According to r2SCAN, Li3AgCr2O8 [C2] has a ρ of 3.54 g/cm³, a formation energy with respect to competing phases of 31 meV/atom and an E_coh per atom of 4.53 eV per atom. According to r2SCAN+rVV10, RaPoO3 [R3m, rhombohedral] has a ρ of 9.13 g/cm³ and an E_coh per atom of 4.52 eV per atom. At the r2SCAN level, W2MoMnB4 [Pmm2, orthorhombic] shows a ρ of 11.74 g/cm³, a formation energy with respect to competing phases of 8 meV/atom, an E_coh per atom of 6.63 eV per atom and a Fermi-level density of states of 0.30 per eV per atom. At the r2SCAN level, GeF2 [P212121, orthorhombic] shows a ρ of 3.75 g/cm³, a formation energy with respect to competing phases of 10 meV/atom and an E_coh per atom of 4.03 eV per atom. Experimentally, it has a density of 3.64 g/cm³ (orthorhombic, 298 K) and a cohesive energy of 4.19 eV per atom (heats of formation).